Simulation summary

Calculations on SnS doped to 10^19.55 cm⁻³ with sodium and grown at 500 °C with the anion chemical potential a fraction 1 of the way from the anion-poor to the anion-rich limit with HSE (33% exact exchange) defect energies in mass action yield a log10 of the holes per cm³ of 19.57, a log10 of the compensating charge per cm³ of 15.16 and a supersaturation of -0.0736 eV.